Computed values

Task: estimate the r2SCAN+rVV10 result for amorphous Zn0.71In0.29O1.145 (remark: a learned potential made the glass; this method failed its lab check; its conductivities tend to be low).
Answer: Allen-Feldman thermal conductivity (600 K) 0.870 W/(m K)